We ran LDA on an Ag-on-Cu substitution (Ag_Cu) in LaCu₂Al₃ (space group P6/mmm, hexagonal) (1 in 18) (remark: doubtful: it includes the strain energy of another functional's geometry) and found that its substitutional energy is 0.17 eV.

When a Mo-on-vanadium substitution (Mo_V) (site 1 of 4) in V₂O₃F₃ (space group P1, triclinic) (1 in 12) is calculated with HSE06, the calculated energy separation between the highest filled and lowest empty states is 2.808 eV, the net magnetic moment of the simulation cell (spin only) is 7 μB and the largest single-site spin moment (m_max) is 0.807 μB.

When an Al-on-Sn substitution (Al_Sn) in AuSnAs (space group P3m1, trigonal) (1 in 9) is calculated with r2SCAN, the average DOS within approximately ±0.4 eV of the Fermi level is 0.440 states/eV per atom.

We ran PBEsol+SOC on Mn₂FeAs (space group F4̄3m, cubic) and found that its average DOS within approximately ±0.2 eV of the Fermi level is 0.778 states/eV per atom, its largest single-site spin moment (m_max) is 2.620 μB and its largest orbital moment magnitude on any atom is 0.015 μB.

We ran HSE06 on a neutral O monovacancy (V_O) (site 6 of 8) in Mg₃In₂SnO₈ (space group Cm, monoclinic) (28-atom cell) and found that its calculated widest band gap in the vicinity of the Fermi level is 2.288 eV and its calculated energy separation between the highest filled and lowest empty states is 2.288 eV.

When a P-on-N substitution (P_N) (3-fold site) in KH₈N₃ (space group C222₁, orthorhombic) (8.33% P) is calculated with HSE06, the calculated widest band gap in the vicinity of the Fermi level is 3.262 eV and the calculated energy separation between the highest filled and lowest empty states is 3.262 eV.

When Co₃Ni (space group R3̄m, rhombohedral) is calculated with SevenNet-l3i5 (machine-learned potential), the formation enthalpy is -0.04 eV/atom.

When an In-on-Sb substitution (In_Sb) in Cu₃SbSe₄ (space group I4̄2m, tetragonal) (1 in 4) is calculated with r²SCAN+SOC (remark: doubtful: it includes the strain energy of another functional's geometry), the substitutional energy is -1.39 eV.

We ran OFR2 on a neutral Mo monovacancy (V_Mo) in ZrMoO₄ (space group Cmmm, orthorhombic) (24-atom cell, from the pure elements) (remark: doubtful: it includes the strain energy of another functional's geometry) and found that its defect formation enthalpy ΔHf is 1.60 eV.

When MgCN₂ (space group P6₃/mmc, hexagonal) is calculated with HSEsol, the calculated bandgap energy is 4.96 eV.

When gamma-TiAl (space group P4/mmm, tetragonal) is calculated with HSE06, the average DOS within approximately ±0.4 eV of the Fermi level is 0.608 states/eV per atom.

We ran SevenNet-l3i5 (machine-learned potential) on Rh₂NiAl₃(101) (space group P4/mmm, tetragonal) (11.2 Å film) and found that its E_surf is 2.00 J/m².

When Co₆Cu (space group C2/m, monoclinic) is calculated with PBEsol, the cell volume per atom is 10.5 Å³/atom.

When the (001) surface of Ca2W2N5 (space group C2/m) (11.4 Å film) is calculated with HSE06, the work function φ is 2.62 eV.

We ran HSE06 on a neutral Ru monovacancy (V_Ru) (4-fold site) in ZrRu₆P₄ (space group P6̄m2, hexagonal) (33-atom cell, from the pure elements) (remark: doubtful: it includes the strain energy of another functional's geometry) and found that its defect formation enthalpy ΔHf is 2.12 eV.

We ran MACE-MPA-0 (machine-learned potential) on CaCuAl (space group I4/mmm, tetragonal) and found that its B0 is 48 GPa.

When the (110) surface of Mg2RhAu (space group Fm-3m) (6.7 Å film) is calculated with MS1, the average DOS within approximately ±0.2 eV of the Fermi level is 0.438 states/eV per atom.

When a Mn-on-Ni substitution (Mn_Ni) in Heusler MgNi₂Sb (1 in 16) is calculated with HISS, the average DOS within approximately ±0.4 eV of the Fermi level is 0.260 states/eV per atom, the degree of spin polarisation around EF is 1.67 %, the net magnetic moment of the simulation cell (spin only) is 4.538 μB and the largest single-site spin moment (m_max) is 4.275 μB.

We ran MS-B86bl on Fe₄Pt₅Pd (space group P4/mmm, tetragonal) and found that its average DOS within approximately ±0.4 eV of the Fermi level is 0.760 states/eV per atom, its degree of spin polarisation around EF is -32.98 % and its largest single-site spin moment (m_max) is 3.186 μB.

When the (010) surface of MnSnSb2O8 (space group Cmmm) (10.2 Å film) is calculated with r2SCAN (remark: not the ground state), the average DOS within approximately ±0.2 eV of the Fermi level is 0.142 states/eV per atom, the degree of spin polarisation around EF is 87.93 % and the largest single-site spin moment (m_max) is 4.275 μB.

When galena (PbS) (space group Fm3̄m, cubic) is calculated with r2SCAN, the cell length a is 5.975 angstrom, the density ρ is 7.451 g/cm^3, the average nearest-neighbour interatomic distance is 2.987 angstrom and the closest atom–atom distance is 2.987 angstrom. As measured, PbS (Fm-3m) has a = 5.936 Å (galena) and a density of 7.597 g/cm³ (galena, 298 K).

We ran r2SCAN on neutral Te on the Ga site (Te_Ga) in In₃GaTe₄ (space group Cmmm, orthorhombic) (32-atom cell) and found that its average DOS within approximately ±0.4 eV of the Fermi level is 0.407 states/eV per atom.

When SrScCuTe₃(010) (space group P2₁/m, monoclinic) (4.2 Å film) is calculated with r2SCAN, the CBM depth below vacuum is 3.31 eV.

We ran HSE06+D3(BJ) on molybdenite (MoS₂) (space group P6₃/mmc, hexagonal) and found that its calculated widest band gap in the vicinity of the Fermi level is 1.473 eV and its calculated energy separation between the highest filled and lowest empty states is 1.473 eV.

When LaAu₂In(112̄0) (space group P6₃/mmc, hexagonal) (12.0 Å film) is calculated with r2SCAN, the E_surf is 0.92 J/m².

We ran BEEF-vdW on MnSnSe₄ (space group P1̄, triclinic) and found that its cell volume per atom is 26.5 Å³/atom.

When Mg₃RhPt₂(101̄0) (space group P3̄m1, trigonal) (7.6 Å film) is calculated with LDA, the work function φ is 4.24 eV.

We ran HSE06 on a Sc-on-Mo substitution (Sc_Mo) (site 4 of 5) in a sheet of Mo₅Se₈Te₂ (20% Sc) and found that its calculated widest band gap in the vicinity of the Fermi level is 0.355 eV and its calculated energy separation between the highest filled and lowest empty states is 0.000 eV.

When LiCu₃ (space group Pm3̄m, cubic) is calculated with AM05, the average DOS within approximately ±0.4 eV of the Fermi level is 0.289 states/eV per atom.

We ran PBEsol on NbRu₆Al₅(001) (space group Immm, orthorhombic) (19.1 Å film) and found that its E_surf is 2.51 J/m².

When BaTiAs2O8 (space group P-3) is calculated with HSE06+BSE, the binding energy of the lowest Q = 0 exciton is 0.983 eV, the lowest optically allowed excitonic transition energy is 3.756 eV, the strong optical absorption onset E_onset at 10 μm⁻¹ is 3.902 eV, the spectral reflectance at 589 nm is 12.33 % and the refractive index n (λ = 589 nm) is 2.082.

We ran r²SCAN+D3(BJ)-ATM on a neutral N monovacancy (V_N) in Sc₃AlN₂ (space group P6₃/mmc, hexagonal) (48-atom cell) and found that its average DOS within approximately ±0.4 eV of the Fermi level is 0.369 states/eV per atom.